DFT results

r2SCAN-D4//ωB97X-D3(BJ) run on the gas-phase dissociation LuMe2 → LuMe + CH3 (remark: not checked against measurements) finished: BDE at 0 K = 2.32 eV
HISS run on V_O with H and F added, near the amorphous Al2O3/amorphous InGaZnO4 interface, 1.2 Å from interface 1 on the amorphous Al2O3 side (remark: one site in one model; includes a wider rearrangement of the stack; a lower structure may be missing; not checked against measurements) finished: passivation energy relative to H2 and F2 molecular reservoirs (negative = exothermic), EF at midgap of amorphous InGaZnO4 = -4.22 eV, passivation reaction energy (negative if exothermic) from HF (Fermi level at mid-gap of amorphous InGaZnO4) = -1.17 eV
HSE run on zinc-blende Si0.5Ge0.5, V_Si–P_Ge center, an ordered alloy, charge 0, spin 1/2, about Cs symmetry, nucleus: Si with 4 Ge at 2.39 to 2.43 Å, 5.91 Å from the atom with the most spin, mean of 2 alike finished: atomic spin population (Voronoi partitioning) = 0.030 electrons, integrated s spin density inside the atomic PAW sphere = 0.002 electrons, p-orbital spin population in the atom's PAW sphere = 0.012 electrons
r2SCAN+rVV10 run on hydrogenated amorphous silicon carbon nitride (SiCN:H) with 39 at.% H (model composition Si36N22C28H54), reaction Si-H + H2S → Si-SH + H2 of one molecule with one Si-H bond, scissile bond 1.5 Å, one site picked for a low-lying TS, Si reaction center bound to 2 H, 1 N and 1 C, departing H bound to 1 Si (remark: not checked against measurements; the glass is a bond-switching model) finished: energy of the pre-reaction complex relative to the gas-phase molecule and the bare glass = -0.44 eV
r2SCAN-D4/SMD//B3LYP-D4 with no outer waters run on aqueous conversion of [VO2(H2PO4)(H2O)3] (distorted octahedral, singlet, ligand bound by 1 phosphoryl O, protonated at phosphoryl O ×2) to [VO2(H2PO4)(H2O)2] (trigonal bipyramidal, singlet, ligand bound by 1 phosphoryl O, protonated at phosphoryl O ×2), balanced by liquid water; ligand, in any protonation state: phosphate (remark: not checked against measurements) finished: ΔG°(25 °C) = -7.8 kJ/mol
rev-vdW-DF2 run on scandium incorporated at one Si lattice site 1.5 Å beneath the CoSi2(111) surface (Si-terminated) (remark: this method missed its lab check on pure metals; the thin clean slab is slightly more stable with its upper planes slid) finished: energy to replace one silicon atom with scandium using the elemental solids as reservoirs = 0.20 eV, impurity segregation energy, E(this site) − E(same site type 6.1 Å deep) = -0.08 eV
r²SCAN run on a-InGaZnO4 model prepared by cooling at 3 K/ps, O atom (bonded to 1 In, 2 Ga and 1 Zn; 3.81 Å from the defect) at interstitial H (charge -1; as a hydroxyl; nearest metals Zn at 2.4 Å, Ga at 2.5 Å, In at 2.6 Å, In at 2.7 Å and Zn at 3.0 Å) (remark: not checked against measurements; a learned potential made the glass; it may ionize in a larger cell; metals trap two of the electrons, and in HSE06 such forms are almost never as stable as charge +1; includes a lasting rearrangement of the glass; without the cell's charged background, about 0.2 eV higher per unit of positive charge; with the core hole its sign may differ) finished: O 1s BE shift (initial state only) vs. mean O BE of the defect-free film = 0.29 eV, initial-state oxygen 1s core-electron binding energy minus that of the same atom without the defect = 0.14 eV
HSE06 ΔSCF on r2SCAN geometries run on m-HfO2, Li_Hf defect, charge -3, atom: O with 2 Hf at 1.96 to 2.03 Å and 1 Li at 2.01 Å, 2.0 Å from the defect (remark: such values missed their lab check) finished: O 1s core-level shift relative to the same site in the perfect crystal = -1.41 eV, O 1s core-level shift with respect to the site-averaged pristine bulk value = -1.67 eV
r2SCAN+rVV10 run on amorphous SiO2 with 4.1 OH per nm², band of the antisymmetric C-H stretch of CH3 bonded to C (4 modes per cell) at the reacting site after the step O-H* + O-Hf(NEtMe)3* → (O)2Hf(NEtMe)2* + HNEtMe (earlier: Hf(NEtMe)4 binds at O-H and loses NEtMe as HNEtMe), 1.5 nm² cell (remark: such values missed their lab check in r2SCAN+rVV10; one small patch, and a learned potential made the glass; the product may have lower forms) finished: min. harmonic freq. in the band = 3094 cm⁻¹, maximum harmonic wavenumber among the band's modes = 3114 cm⁻¹, ν̃_harm (E ⊥ surface) = 3095 cm⁻¹, infrared absorption wavenumber (harmonic approx., in-plane field) = 3102 cm⁻¹
rev-vdW-DF2 run on subsurface interstitial C under the Rh(111) surface, 1.8 C atoms/nm², most stable site up to 2.15 Å deep finished: largest atomic displacement in the host lattice = 0.21 Å, host-lattice strain energy = 0.67 eV
r2SCAN+rVV10//rev-vdW-DF2 run on CH2NCHC(CH2)O(a) → CH2C(O)CHNCH(a) + H(a) on the Cu(111) facet (remark: not checked against measurements) finished: reaction energy for separately adsorbed reactants and products = 0.72 eV
PBEsol (partly with r2SCAN force constants) + T-matrix and Boltzmann transport run on zinc-blende GaP (F-43m), Ti on Ga's site, charge +1, no free-carrier scattering, 1e20 defects/cm³ (remark: the same calculation in r2SCAN missed its lab check on dopants that give free carriers; the defect's scattering is probably a little low; from a small supercell, whose images affect the defect strongly) finished: lattice thermal conductivity at 300 K with defect scattering from force-constant changes only = 41.3 W/mK